{"compound": "clean Pt(111)", "system": "surface Pt atom (bonded to 9 Pt, and to C of the adsorbate; 0.1 Å above the adsorbate-free surface's top heavy atom) beside the adsorbed product of the step OMe* → H2C=O* + H* (earlier: OMe is adsorbed alone), surface coverage 0.94 nm⁻²", "method": "PBEsol ΔSCF on r2SCAN+rVV10 geometries", "remark": "the program warned about the relaxation's electronic state; the product may have lower forms", "binding energy of the Pt 4f7/2 photoemission line (zero at the Fermi level, calibrated using one measured line) [eV]": 71.35, "Pt 4f7/2 binding energy shift relative to the substrate peak [eV]": 0.29}
{"compound": "bare Ge(100), with buckled dimers (p(2×2))", "system": "Pt atom (in C8H13Pt; bonded to 7 C, and to Ge of the surface) of reacted Pt(MeCp)Me3 (split into C8H13Pt (on Ge) and CH3 (on Ge)), coverage 0.78 per nm²", "method": "r2SCAN ΔSCF on r2SCAN+rVV10 geometries", "remark": "its lab check passed, but had no case like this; its calibration, in a metal, may not carry over; other products may be lower; less sure for a transition metal in a compound", "binding energy Eb of the platinum 4f7/2 level with respect to the vacuum level of the surface without adsorbates (calibrated to one measured line) [eV]": 78.07}